LAK gives a neutral Li vacancy in LiCd2GaS4 (space group #121) (calculated in a cell of 32 atoms) a net spin moment of the cell of 1 μB and a largest spin moment on one atom of 0.133 μB.
r²SCAN+D3(BJ) gives Hg substituting for Al (site 2 of 2) in GaAl3N4 (space group P-4m2) (1 in 24) a net spin moment of the cell of 1 μB and a largest spin moment on one atom of 0.151 μB.
GGA-PBEsol predicts that a Se atom occupying an I lattice site in NaICl2 (space group #194) (on 1 of 8 sublattice sites) has a net spin moment of the cell of 1 μB and a largest spin moment on one atom of 0.504 μB.
LDA gives a Ga atom occupying a Ge lattice site in GeI2 (germanium diiodide) (space group #186) (on 1 of 8 sublattice sites) (remark: doubtful) a net spin moment of the cell of 0.406 μB and a largest spin moment on one atom of 0.091 μB.
r²SCAN+D3(BJ)-ATM gives a Rh atom occupying a Sr lattice site in Sr2SnO4 (strontium orthostannate) (space group #138) (on 1 of 8 sublattice sites) a net spin moment of the cell of 1 μB.
HSE predicts that a Ga atom occupying a Mn lattice site in Tl2MnSnCl6 (space group #148) (on 1 of 4 sublattice sites) (remark: not the ground state) has a net spin moment of the cell of 16 μB and a largest spin moment on one atom of 4.552 μB.
GGA-PBEsol gives an O atom occupying a N lattice site (site 3 of 7) in Sc4In3N7 (space group #44) (on 1 of 14 sublattice sites) (remark: doubtful) a net spin moment of the cell of 0.119 μB and a largest spin moment on one atom of 0.013 μB.
PBEsol+U gives a Br atom occupying a S lattice site (site 1 of 2) in Cs2Ni3S4 (space group #194) (on 1 of 16 sublattice sites) a net spin moment of the cell of 1 μB and a largest spin moment on one atom of 0.545 μB.